When an m-Hf0.5Zr0.5O2 (111) slab in vacuum (P21/c, 8 cation layers) (Hf and Zr in alternate planes, with 4 × (O replaced by 2 F) on each face per 49 Å² cell) is calculated with one-shot HSE06 on r²SCAN+rVV10 orbitals and geometries (remark: not checked against measurements; the k-mesh can miss a band edge), the bulk-referenced EA on the higher-vacuum-level side of the slab is 5.16 eV and the depth of the bulk conduction band minimum below vacuum on the lower-vacuum-level side is 5.14 eV.